Calculated properties

Q: What does r2SCAN+rVV10 give for trigonal Cu1 Li1 Ru2 (space group P-3m1, No. 164)?
A: The net magnetic moment μ is 0.00 μB per atom.

Task: estimate the r2SCAN meta-GGA result for tetragonal As1 La1 O1 Pd1 (space group P4/nmm, No. 129).
Answer: net magnetic moment μ 0.00 μB per atom

Task: estimate the r2SCAN meta-GGA result for triclinic ordered TiGe0.125Si0.875 (space group P-1, No. 2).
Answer: net magnetic moment μ 0.00 μB per atom

Q: What does r2SCAN+rVV10 give for InMo3Te3 (space group P63/m)?
A: The net magnetic moment μ is 0.00 μB per atom.

Q: What does HSE06+D3 give for Li5SbTe (space group P4/mmm)?
A: The net magnetic moment μ is 0.00 μB per atom.

Task: estimate the r2SCAN+rVV10 result for monoclinic Al4 Cd1 Li2 Te8 (space group C2, No. 5).
Answer: net magnetic moment μ 0.00 μB per atom

Q: What does r2SCAN meta-GGA give for C14 Laves phase ScTc2?
A: The net magnetic moment μ is 0.00 μB per atom.

Q: What does rev-vdW-DF2 give for Li2CuGe (space group P63/mmc)?
A: The net magnetic moment μ is 0.00 μB per atom.

Q: What does r2SCAN+rVV10 give for monoclinic Hf1 S1 Se2 (space group P2_1/m, No. 11)?
A: The net magnetic moment μ is 0.00 μB per atom.

Task: estimate the r2SCAN meta-GGA result for L12 CrPt3 (remark: the magnetic order is undecided).
Answer: net magnetic moment μ 0.00 μB per atom
Measurements on it find a saturation moment per atom of 0.545 μB (Cu3Au type, 0 K, ordered state).

Task: estimate the r2SCAN meta-GGA result for Gd2BeB2O7 (space group P-421m) (remark: the magnetic order is undecided).
Answer: net magnetic moment μ 0.00 μB per atom

Q: What does r2SCAN+U give for inverse spinel magnesium aluminate (space group P4_122, No. 91)?
A: The net magnetic moment μ is 0.00 μB per atom.